First-principles data

When the sodium self-interstitial in triclinic KNa7Ba4Mg4(PO4)8 [P1] is calculated with r2SCAN, the V(host + one Na atom) − V(host) is 35.1 Å^3.
When tetragonal Ca4PbO5 [I4] is calculated with HSE06, the computed direct band gap is 3.69 eV and the theoretical density is 5.07 g cm⁻³.
When cubic Ag2Pd2O7 [Fd-3m] is calculated with PBEsol, the incompressibility is 182 GPa.
We ran r2SCAN on the (011) facet of orthorhombic LuTi2N2 [Immm] and found that its E_surf is 2.21 J m⁻².
When the (21-31) facet of hexagonal CaRh3Ga2 [P6/mmm] is calculated with PBEsol, the E_surf is 1.66 J m⁻².
We ran HSE06 on cubic NdB3C3 [Pm-3n] (remark: 4f levels left out) and found that its computed direct band gap is 2.26 eV and its computed fundamental gap including spin–orbit effects is 0.95 eV.
When monoclinic Tm6Ni13Zn3 [C2/m] (no spin) is calculated with r2SCAN, the theoretical density is 9.73 g cm⁻³ and the density of states at the Fermi level is 0.46 per eV per atom.
We ran r²SCAN+rVV10 on the (001) surface of NbS3 [P21/m] and found that its E_surf is 0.19 J m⁻².
When orthorhombic CoIrPd8 [Cmmm] is calculated with r2SCAN, the maximum on-site magnetic moment is 2.36 μB, the saturation magnetisation μ_0M_s is 0.39 T, the unsigned degree of spin polarisation at EF is 32 % and the magnetic energy difference ΔE = E_other − EFM (lowest-energy other order) is 12 meV per magnetic atom.
When orthorhombic Cs2HfI4Br2 [Imm2] is calculated with r²SCAN+rVV10, the cell volume per atom is 40.8 A^3/atom.
We ran r²SCANh on triclinic Sr16Ca7AlW7SbO48 [P1] and found that its optical dielectric constant is 3.80, its lowest zone-centre optical mode frequency is 64 cm^-1 and its highest phonon frequency at Γ with the non-analytical term correction is 851 cm^-1.
When orthorhombic Ti4SiB7 [Pmmm] is calculated with r2SCAN (remark: the magnetic order is undecided), the magnetic moment per atom is 0.00 Bohr magnetons per atom.
When monoclinic Rb2GdScO4 [P2/m] is calculated with PBEsol, at the ground state's structure, the estimated depth of the Ce³⁺ 5d level below the conduction band edge is 0.05 eV.
When the (110) facet of tetragonal nickel monosulfide [P4_2/m] (no spin) is calculated with r2SCAN, the E_surf is 0.97 J m⁻².
We ran r2SCAN on Li2La6Y2Si6O24(O2) [P-1] and found that its G is 41 GPa and its elastic modulus is 107 GPa.
We ran HSE06 on GdV3O6 [Pnma] and found that its computed band gap is 2.66 eV.
We ran r2SCAN on tetragonal LaNiGe [P4/nmm] and found that its incompressibility is 66 GPa.
When RuIrCu2 [P-3m1] is calculated with r2SCAN, the magnetic moment per atom is 0.00 Bohr magnetons per atom.
We ran HSE06 on tetragonal LaPaO4 [I4_1/a] and found that its computed direct band gap is 4.95 eV and its theoretical density is 8.59 g cm⁻³.
We ran HSE06 on Sr2AlPN4 [I-4] and found that its magnetic moment per atom is 0.00 Bohr magnetons per atom.
We ran HSE06 on Cu2ZrSiS5 [C2] and found that its computed band gap is 1.66 eV.
We ran PBEsol on the (001) facet of tetragonal Cs3Nb8O12 [I4mm] and found that its E_surf is 0.07 J m⁻².
We ran r2SCAN on the (031) facet of orthorhombic Ba6NiBi2 [Amm2] and found that its E_surf is 0.35 J m⁻².
When tetragonal BaZrIr4Al3 [P4/mmm] is calculated with r2SCAN, the magnetic moment per atom is 0.00 Bohr magnetons per atom.
We ran r²SCAN+rVV10 on triclinic CsSe4S5 [P1] and found that its theoretical density is 3.21 g cm⁻³ and its cohesive energy of the solid is 2.90 eV/atom.
We ran r2SCAN on tetragonal calcium diazenide [I4/mmm] and found that its G is 33 GPa and its elastic modulus is 89 GPa.
When the (21-30) facet of hexagonal RbW3Te3 [P6_3/m] is calculated with r²SCAN+rVV10, the workfunction is 3.37 eV.
When tetragonal Y2RuPd [P4/mmm] is calculated with r2SCAN, the theoretical density is 7.83 g cm⁻³, the E_compound − E_competing phases is -24 meV per atom, the cohesive energy of the solid is 5.33 eV/atom and the density of states at the Fermi level is 0.34 per eV per atom.
We ran RPBE on the (001) facet of tetragonal Pr5Sn2Te2 [I4/mmm] (slab: large) and found that its E_ads of CO (RPBE) is -0.43 eV.
When tetragonal BaSc4Ru3Sb [P4/nmm] is calculated with r2SCAN, the cell volume per atom is 21.9 A^3/atom.
When the (01-12) facet of rhombohedral Ti3VO6 [R3] is calculated with r2SCAN, the E_surf is 1.32 J m⁻².
We ran r2SCAN on monoclinic Zn2SnGe2O8 [C2/c] and found that its incompressibility is 149 GPa.